DFT results

r2SCAN meta-GGA run on Pt3Rh2V3 [#6] finished: density = 14.03 g/cm³, mean distance to the nearest neighbour = 2.649 Å, lattice constant a = 5.404 Å, lattice constant b = 4.359 Å, lattice constant c = 5.458 Å, β of the conventional cell = 119.7 °